Simulation summary

Rb3Al2GaBi3H3 (space group R3) by r2SCAN (remark: without LO-TO splitting) -> ω_max(Γ) 1614 cm⁻¹
Zn2SnSiO6 (space group R3), +3.6% biaxial strain in the (11-20) plane by PBEsol (remark: without LO-TO splitting) -> ω_max(Γ) 702 cm⁻¹
ZrTaSi (space group I4/mmm), +1.5% shear strain between [001] and [100] by HSE06 (remark: without LO-TO splitting) -> ω_max(Γ) 356 cm⁻¹
TaPd3 (space group Pmmn), on the lattice of TaNi3 by PBEsol (remark: without LO-TO splitting) -> ω_max(Γ) 357 cm⁻¹
Ba2CuO2F2 (space group I4/mmm) by HSE06 (remark: without LO-TO splitting) -> ω_max(Γ) 519 cm⁻¹
TaCu3 (space group Pm-3m), on the lattice of VCu3 by PBEsol (remark: without LO-TO splitting) -> ω_max(Γ) 221 cm⁻¹
VPdNi2Ge2 (space group P4mm), at 10 GPa by PBEsol (remark: without LO-TO splitting) -> ω_max(Γ) 328 cm⁻¹
Ba2GaTaO6 (space group P4/mmm) by PBEsol (remark: without LO-TO splitting) -> ω_max(Γ) 710 cm⁻¹
Ti2NbBi (space group P4/mmm) by HSE06 (remark: without LO-TO splitting) -> ω_max(Γ) 257 cm⁻¹
Mo2RuIr5Al4 (space group I4/mmm), +1.6% uniaxial strain along [100] by PBEsol (remark: without LO-TO splitting) -> ω_max(Γ) 390 cm⁻¹
Ti4ZnInN2 (space group P-6m2), -2% uniaxial strain along [1-100] by PET-MAD-S 1.6 (machine-learned potential) (remark: without LO-TO splitting) -> ω_max(Γ) 605 cm⁻¹
diindium pentatelluride (In2Te5) (space group I4/m), -1.5% biaxial strain in the (001) plane by r2SCAN (remark: without LO-TO splitting) -> ω_max(Γ) 192 cm⁻¹
YPdGa2Al4 (space group P4/mmm) by PBEsol (remark: without LO-TO splitting) -> ω_max(Γ) 331 cm⁻¹
LaTiPd2Zn (space group I-4m2) by PBEsol (remark: without LO-TO splitting) -> ω_max(Γ) 215 cm⁻¹
Hf2AlSiGe (space group Imm2) by PET-OMat-S (machine-learned potential) (remark: without LO-TO splitting) -> ω_max(Γ) 399 cm⁻¹
CsKPdGe2 (space group P-6m2) by PBEsol (remark: without LO-TO splitting) -> ω_max(Γ) 382 cm⁻¹
RbHS (space group Cmcm), at 3 GPa, started as Cmcm by r2SCAN (remark: without LO-TO splitting) -> ω_max(Γ) 2664 cm⁻¹
CaMgSe2 (space group R-3m) by PBEsol (remark: without LO-TO splitting) -> ω_max(Γ) 285 cm⁻¹
MgLa2SiO6 (space group C2/m) by MACE-MPA-0 (machine-learned potential) (remark: without LO-TO splitting) -> ω_max(Γ) 705 cm⁻¹
Fr5CuO2Te (space group P4/mmm) by PET-MAD-S 1.6 (machine-learned potential) (remark: without LO-TO splitting) -> ω_max(Γ) 638 cm⁻¹
ordered Ba0.5Ca0.5Eu2 (space group P4/mmm) by SevenNet-l3i5 (machine-learned potential) (remark: without LO-TO splitting) -> ω_max(Γ) 110 cm⁻¹
LaNiAgGa (space group R3m) by r2SCAN (remark: without LO-TO splitting) -> ω_max(Γ) 196 cm⁻¹
cobalt(II) telluride (CoTe) (space group P6_3/mmc) by HSE06 (remark: without LO-TO splitting) -> ω_max(Γ) 251 cm⁻¹
Be4Te3O (space group P-43m) by LDA (remark: without LO-TO splitting) -> ω_max(Γ) 576 cm⁻¹
ordered Hg0.25Zn0.75S0.5Se0.5 (space group Pm), +2% uniaxial strain along [100] by Stillinger-Weber (force field) (remark: without LO-TO splitting) -> ω_max(Γ) 436 cm⁻¹
ordered ZnS0.2Te0.8 (space group R3m), +2.25% shear strain between [11-20] and [0001] by Stillinger-Weber (force field) (remark: without LO-TO splitting) -> ω_max(Γ) 400 cm⁻¹
dihafnium sulfide (Hf2S) (space group P6_3/mmc) by r2SCAN (remark: without LO-TO splitting) -> ω_max(Γ) 317 cm⁻¹
CuAl3P2Se2 (space group P-4m2) by PET-OMat-S+D3(BJ) (machine-learned potential) (remark: without LO-TO splitting) -> ω_max(Γ) 454 cm⁻¹
YPdZnSi2 (space group I-4m2) by MACE-MPA-0 (machine-learned potential) (remark: without LO-TO splitting) -> ω_max(Γ) 449 cm⁻¹
FrNaHgS2 (space group I-4m2) by r2SCAN (remark: without LO-TO splitting) -> ω_max(Γ) 274 cm⁻¹
MgNb2Ni3 (space group P4/mmm), on the lattice of MgNb2Ir3 by HSE06 (remark: without LO-TO splitting) -> ω_max(Γ) 199 cm⁻¹
YScIn2N4 (space group R-3m) by PBEsol (remark: without LO-TO splitting) -> ω_max(Γ) 579 cm⁻¹